formula & case & functional & shortest Mo-Al distance [Å] & shortest Mo-Ni distance [Å] & Bader charge of the Mo solute [e] & expansion normal to the boundary, relative to the clean one [Å] \\
\hline
Mo on the Ni site at the Σ3 (111)[1-10] symmetric tilt grain boundary of CsCl-type NiAl & with 3.52 solute atoms per square nanometre & r2SCAN meta-GGA & 2.52 & 2.70 & -1.93 & 0.13 \\